DFT results

## Ru4AlGe3 (R3), (10-11) surface
r2SCAN results
remark: on the first side of (10−11), next to Al, Ge and Ru
barrier to splitting gaseous N2 in r2SCAN: 1.57 eV
barrier to splitting adsorbed N2 in r2SCAN: 2.68 eV
transition-state energy for splitting N2 in r2SCAN: 1.570 eV
energy of N2's fragments side by side in r2SCAN: 0.68 eV

## hexagonal Al3Cu2Sr (P6/mmm), (10-10) face
r2SCAN results
remark: on the SrAl side of (10−10), next to Al and Sr
barrier to splitting gaseous N2 in r2SCAN: 0.76 eV

## Zr2InN (P63/mmc), (0001) surface
r2SCAN results
remark: on the Zr side of (0001), with the saddle 2.11 eV below the gas
barrier to splitting gaseous N2 in r2SCAN: 0.00 eV

## L21 GaTaCo2, (110) face
r2SCAN results
remark: on (110), with the saddle 0.39 eV below the gas
barrier to splitting gaseous N2 in r2SCAN: 0.00 eV

## rhombohedral Al2Zn15Ca2 (R-3m), (10-11) face
r2SCAN results
remark: on (10−11), next to Al, Ca and Zn
barrier to splitting gaseous N2 in r2SCAN: 1.54 eV
barrier to splitting adsorbed N2 in r2SCAN: 1.81 eV
transition-state energy for splitting N2 in r2SCAN: 1.542 eV
energy of N2's fragments side by side in r2SCAN: -0.44 eV